compound & space group & case & functional & remark & result \\
\hline
Mn₂Ir₂SnSi & Pmn2₁ & (001) in-plane biaxial strain of +1% & GGA-PBE & - & volume per atom 16.0 Å³ per atom \\
TaSbO₅ & Pm & under uniaxial strain of +1.2% in the [010] direction & GLLB-SC & - & calculated minimum direct energy gap 3.300 eV \\
Pd₃Au₃Ge₂ & R3̄m & at a pressure of 4 GPa & GGA-PBE & - & average DOS within approximately ±0.2 eV of the Fermi level 0.398 states/eV per atom \\
bismuth telluride & - & ultrathin sheet & HSE06@PBE & - & calculated electronic band gap 1.39 eV \\
indium monotelluride & R3m & - & r2SCAN+D3(BJ) & doubtful: it includes the strain energy of another functional's geometry & E − E(P6̄m2) -0.38 meV/atom \\
orthorhombic Na2CrO4 & Cmcm & - & optB88-vdW & doubtful & calculated electronic band gap 2.70 eV \\
CdZnSeTe & R3m & lattice parameters set to MgZnSeTe values & GGA-PBEsol & - & calculated electronic band gap 0.73 eV \\
MoZr₂C₂N & P3m1 & - & GGA-PBE & - & average DOS within approximately ±0.2 eV of the Fermi level 0.367 states/eV per atom \\
TaWMoS₆ & P3m1 & (0001) in-plane biaxial strain of -0.75% & r2SCAN meta-GGA & - & average DOS within approximately ±0.2 eV of the Fermi level 0.252 states/eV per atom \\
MgSnO3 & R32 & - & GGA-PBEsol & - & density 5.607 g/cm³; mean NN distance 2.046 Å; cell parameter a 5.256 Å; c lattice constant 14.19 Å; mean Mg-site bond distance (CN = 6) 2.119 Å \\
Ba₂LaTi₃O₈ & P4/mmm & - & rSCAN & - & average DOS within approximately ±0.4 eV of the Fermi level 0.331 states/eV per atom \\
ordered Ga₀.₅In₀.₅P & P3m1 & - & revPBE & - & volume per atom 24.2 Å³ per atom \\